{"formula": "monoclinic SZO (SrZrO3)", "sg": "C2/c", "case": "(110) facet, 11.1 Å film", "xc": "hybrid DFT (HSE06)", "calculated energy band gap [eV]": 3.52}
{"formula": "TaNb8", "case": "(100) film, about 10 Å thick, with V for the outermost Nb", "xc": "DFT-PBEsol", "calculated energy band gap [eV]": 0.00}
{"formula": "orthorhombic scandium sesquisulfide (Sc2S3)", "sg": "Fddd", "case": "(010) facet, 5.1 Å film", "xc": "hybrid DFT (HSE06)", "calculated energy band gap [eV]": 2.74, "lab value": "bulk Sc2S3 (Fddd): band gap 2.78 eV"}
{"formula": "orthorhombic CaZn2AlSn", "sg": "F222", "xc": "SG4", "calculated energy band gap [eV]": 0.00}
{"formula": "tetragonal ordered Cd0.8Zn0.2Te(100) surface", "sg": "I-4", "case": "5.1 Å film", "xc": "N12-SX", "calculated energy band gap [eV]": 2.37, "lab value": "Cd0.8Zn0.2Te (alloy, F-43m): optical gap 1.57 eV (300 K, transmission cut-on energy, optical transmission)"}
{"formula": "tetragonal Sc2RuZn2", "sg": "I4/mmm", "xc": "HSE12s", "calculated energy band gap [eV]": 0.00}
{"formula": "Pd7Cu4Ga", "sg": "P-3m1", "case": "(10-10) surface, 11.0 Å film", "xc": "r2SCAN+rVV10", "calculated energy band gap [eV]": 0.00}
{"formula": "rhombohedral NbV2C2", "sg": "R-3m", "xc": "hybrid DFT (HSE06)", "calculated energy band gap [eV]": 0.00}
{"formula": "tetragonal CoCu3Al(110) surface", "sg": "I4mm", "case": "7.5 Å film", "xc": "hybrid DFT (HSE06)", "calculated energy band gap [eV]": 0.00}
{"formula": "monoclinic potassium nitrite (KNO2)", "sg": "P21/c", "case": "(001) facet, 6.7 Å film", "xc": "HSE12s", "calculated energy band gap [eV]": 5.11}
{"formula": "tetragonal K2HgGeSe4(100) surface", "sg": "I-42m", "case": "4.0 Å film", "xc": "HISS", "calculated energy band gap [eV]": 3.10}
{"formula": "TiPdCuIn", "sg": "F-43m", "case": "(110) surface, 11.1 Å film", "xc": "DFT (LDA)", "calculated energy band gap [eV]": 0.00}
{"formula": "monoclinic MnFeS3(010) surface", "sg": "P21/m", "case": "8.1 Å film", "xc": "HSEsol", "calculated energy band gap [eV]": 0.00}
{"formula": "Ni5GeAs2", "case": "thin (001)-oriented layer, about 11 Å thick (on the ordered crystal's own axes), with Bi for the outermost As", "xc": "HSE12s+SOC", "calculated energy band gap [eV]": 0.00}
{"formula": "tetragonal CaNi4Sn2(101) surface", "sg": "I4/mcm", "case": "10.9 Å film", "xc": "HSEsol", "calculated energy band gap [eV]": 0.00}
{"formula": "rhombohedral AuCoS2(11-20) surface", "sg": "R-3m", "case": "10.0 Å film", "xc": "DFT (r2SCAN)", "calculated energy band gap [eV]": 0.44}